First-principles data

Crystal; Space group; Functional; Result
tetragonal YPtAsO; P4/nmm; r2SCAN; "Y–O nearest-neighbor distance 2.29 Å; Pt–As nearest-neighbor distance 2.49 Å"
monoclinic K2SrPuBr6; P21/c; r2SCAN+U; "Pu–Br nearest-neighbor distance 3.02 Å; Sr–Br nearest-neighbor distance 3.03 Å; K–Br nearest-neighbor distance 3.30 Å"
Y5Rh2In; I4/mcm; r2SCAN; "Y–Rh nearest-neighbor distance 2.87 Å; Y–In nearest-neighbor distance 3.31 Å"
orthorhombic potassium uranate; Pbam; r2SCAN; "U–O nearest-neighbor distance 1.91 Å; K–O nearest-neighbor distance 2.71 Å"
tetragonal rubidium lanthanum tantalate; P4/mmm; r2SCAN; "Ta–O nearest-neighbor distance 1.78 Å; La–O nearest-neighbor distance 2.69 Å; Rb–O nearest-neighbor distance 3.15 Å"
tetragonal RbNa2Np2O7; I4/mmm; r2SCAN; "Np–O nearest-neighbor distance 1.96 Å; Na–O nearest-neighbor distance 2.29 Å; Rb–O nearest-neighbor distance 3.04 Å"
tetragonal Ti5WPd4; P4/mmm; r2SCAN; "Ti–W nearest-neighbor distance 2.68 Å; Ti–Pd nearest-neighbor distance 2.72 Å"
rhombohedral Li4CeSc3S8; R-3m; r2SCAN; "Li–S nearest-neighbor distance 2.58 Å; Sc–S nearest-neighbor distance 2.61 Å; Ce–S nearest-neighbor distance 2.76 Å"